With rev-vdW-DF2, we obtain for a ferromagnetic Ni(111) slab with one Zr-for-Ni substitution 2.0 Å below the surface a height of Zr relative to the top atomic plane of the clean surface of -1.81 Å, a Zr displacement from the ideal lattice site of 0.18 Å, a shortest Zr–Ni distance of 2.51 Å, a Zr Bader charge of 1.41 e, a ΔM$_{slab}$ of -4.1 Bohr magnetons and a largest atomic displacement in the host lattice of 0.26 Å.